Calculations on the reaction of OH⁻ with the SiGe oxide model cluster SiF₃-OGe(OH)₃ in water that breaks the Si–O bond (1 M etchant, 3 more waters treated explicitly, associative channel) with ωB97M-V/SMD//B3LYP-D4 (remark: this method missed its lab check; the vibrations don't confirm a saddle) yield an electronic energy of TS4 (Si–O bond cleavage) relative to the separated reactants of -104.5 kJ/mol.
Calculations on the acid hydrolysis of the Si–C bond in Si(CH₂SiH₃)₂(OH)-CH₂SiH₃ (a cluster model of SiC or SiCO) by H₃O⁺ in aqueous solution (extra explicit H2O: 3, etchant: 1 mol/L, mechanism: dissociative) with ωB97M-V/SMD//B3LYP-D4 (remark: this method missed its lab check; no saddle was found, so a constrained structure stands in for it; probably too high, as the hydronium must stay beside the bond) yield an electronic energy of the fourth transition state relative to the separated reactants (Si-O forms and H transfer) of 51.8 kJ/mol.
Calculations on HF-mediated Si–Sn bond scission in the SiGeSn model cluster SiF₃-SnH₃ in water (1 M etchant, 3 more waters treated explicitly, associative channel) with ωB97M-V/SMD//B3LYP-D4 (remark: this method missed its lab check) yield a relative electronic energy of the H-transfer transition state TS4 (separated reactants as zero) of -13.3 kJ/mol and a ΔE_elec of the product complex vs. separated reactants of -132.9 kJ/mol.
Calculations on acid attack by aqueous H₃O⁺ on the silicon nitride model cluster Si(NH₂)₂F-NH₂ with hydrolysis of its Si–N bond (1 M etchant, 3 more waters treated explicitly, associative channel) with ωB97M-V/SMD//B3LYP-D4 (remark: this method missed its lab check; the vibrations don't confirm a saddle) yield an electronic energy of the fourth transition state relative to the separated reactants (Si-O forms) of -133.7 kJ/mol.